DFT results

Calculations on gaseous Zr(OMe)4 (name: tetramethoxozirconium) with ωB97X-D3(BJ) yield a r(Zr-O) (center to ligand) of 1.932 Å, a smallest O–Zr–O valence angle of 109 degrees and a largest angle subtended at Zr by two O atoms of 110 degrees.